DFT results

With r²SCAN+rVV10 with HSE06 band edges, we obtain for Al (001) on top of LiYF4 (112) a Schottky barrier Φn of 3.40 eV.